DFT results

crystal & symmetry & functional & result & lab value \\
\hline
CuZn6Be8InS16 & R3m & r²SCAN & ρ 3.48 g/cc; ΔE vs. competing phases 78 meV atom⁻¹; atomisation energy per atom 3.88 eV/atom & - \\
Ta29AsN50 & Cm & r²SCAN & ρ 9.80 g/cc; ΔE vs. competing phases 31 meV atom⁻¹; atomisation energy per atom 7.11 eV/atom & - \\
ordered Sn0.5Ge0.5OF2 & P-1 & r²SCAN+rVV10 & ρ 5.41 g/cc; ΔE vs. competing phases 38 meV atom⁻¹; atomisation energy per atom 4.40 eV/atom & - \\
Bi8Se9 & R-3m & r²SCAN+rVV10 & ρ 7.82 g/cc; ΔE vs. competing phases 4 meV atom⁻¹; atomisation energy per atom 3.01 eV/atom; D(EF) 0.04 per eV per atom & - \\
NaZnP & P63/mmc & r²SCAN & ρ 3.34 g/cc; ΔE vs. competing phases -106 meV atom⁻¹; atomisation energy per atom 2.54 eV/atom & - \\
CdPdF6 & R-3 & r²SCAN+rVV10 & ρ 5.30 g/cc; atomisation energy per atom 3.25 eV/atom & density = 5.07 g/cm³ (LiSbF6 type, direct density measurement) \\
Y2HgSe2S2 & P-3m1 & r²SCAN+rVV10 & ρ 4.97 g/cc; ΔE vs. competing phases 120 meV atom⁻¹; atomisation energy per atom 4.63 eV/atom & - \\
Ir5Si11 & Im-3m & r²SCAN & ρ 8.60 g/cc; atomisation energy per atom 5.93 eV/atom; D(EF) 0.24 per eV per atom & - \\